With HSE06 at r2SCAN's lattice, we obtain for N on Si's site next to interstitial F in diamond cubic Si in Fd-3m (charge 0, C1 but nearly Cs symmetry) a F–Si bond length at the defect (64-site supercell, single k-point) of 1.616 angstrom and an average N–Si bond length (3 bonds of the defect N, 64-site supercell, single k-point) of 1.828 angstrom.